DFT results

With PBEsol+SOC, we obtain for V substituting for Pd in L12 PdCu3 (Pm-3m) (1 in 8) a mean density of states in a window of roughly ±0.4 eV centred on E_F of 0.470 states/eV per atom, a total spin moment per cell of 2.748 Bohr magnetons, a highest spin moment of any atom of 1.844 Bohr magnetons and a highest atom-resolved orbital moment m_L in absolute value of 0.007 Bohr magnetons.
Calculations on hexagonal AlGaSc4N2 (P-6m2, hexagonal) with DFT (PBEsol) yield a bulk modulus B of 114 GPa.